| formula | space group | system | theory | density of states N(E) averaged over approximately E_F ± 0.4 eV [states/eV per atom] |
|---|---|---|---|---|
| niobium molybdenum rhenium selenide (Nb₂MoReSe₈) | P3m1, #156 | ε_biax = -1% in the (0001) plane | r2SCAN | 0.514 |